Al(N(CH3)2)2Cl adsorbed on Al/Cu-terminated η2-CuAl(001) (axes b < c < a) by detailed balance with unit sticking on optB88-vdW//rev-vdW-DF2 (remark: the same calculation in rev-vdW-DF2 missed its lab check on binding energies) → log10(k_d/s⁻¹) for desorption at 200 °C -15.2, log10(k_d/s⁻¹) for desorption at 300 °C -9.1, log10(k_d/s⁻¹) for desorption at 400 °C -4.8
AlI/Ni2Al3(10-11) (Al-terminated) by detailed balance with unit sticking on rev-vdW-DF2 (remark: this method missed its lab check on binding energies) → log10(k_d/s⁻¹) for desorption at 200 °C -7.8, log10(k_d/s⁻¹) for desorption at 300 °C -3.7, log10(k_d/s⁻¹) for desorption at 400 °C -0.8
CH3OH* on tetragonal MoSi2(110) (Mo/Si termination) by detailed balance with unit sticking on optB88-vdW//rev-vdW-DF2 (remark: the same calculation in rev-vdW-DF2 missed its lab check on binding energies) → log10(k_d/s⁻¹) for desorption at 200 °C 7.3, log10(k_d/s⁻¹) for desorption at 300 °C 8.8, log10(k_d/s⁻¹) for desorption at 400 °C 9.8
CH3CHO adsorbed on Ir(100) by detailed balance with unit sticking on rev-vdW-DF2 (remark: this method missed its lab check on binding energies; some starts fell apart, so it may be short-lived) → log10(k_d/s⁻¹) for desorption at 200 °C 5.7, log10(k_d/s⁻¹) for desorption at 300 °C 7.8, log10(k_d/s⁻¹) for desorption at 400 °C 9.2
Al(CH2CHCH2)(C2H5)2/NiAl(100) (Al-terminated) by detailed balance with unit sticking on rev-vdW-DF2 (remark: this method missed its lab check on binding energies; some starts fell apart, so it may be short-lived) → log10(k_d/s⁻¹) for desorption at 200 °C -9.9, log10(k_d/s⁻¹) for desorption at 300 °C -4.7, log10(k_d/s⁻¹) for desorption at 400 °C -1.1
CH3NH2/Mo5Si3(110) (Si-terminated) by detailed balance with unit sticking on optB88-vdW//rev-vdW-DF2 (remark: the same calculation in rev-vdW-DF2 missed its lab check on binding energies) → log10(k_d/s⁻¹) for desorption at 200 °C 5.8, log10(k_d/s⁻¹) for desorption at 300 °C 7.7, log10(k_d/s⁻¹) for desorption at 400 °C 9.0
Al(Me-amd)(CH3)2 adsorbed on Ni(111), Me-amd: N,N'-dimethylacetamidinate by detailed balance with unit sticking on r2SCAN+rVV10//rev-vdW-DF2 (remark: the same calculation in rev-vdW-DF2 missed its lab check on binding energies) → log10(k_d/s⁻¹) for desorption at 200 °C -1.2, log10(k_d/s⁻¹) for desorption at 300 °C 2.6
CH3CHNCH3 adsorbed on Co/Si-terminated CoSi2(110) by detailed balance with unit sticking on RPBE//rev-vdW-DF2 (remark: the same calculation in rev-vdW-DF2 missed its lab check on binding energies) → log10(k_d/s⁻¹) for desorption at 200 °C 12.3, log10(k_d/s⁻¹) for desorption at 300 °C 13.2, log10(k_d/s⁻¹) for desorption at 400 °C 13.9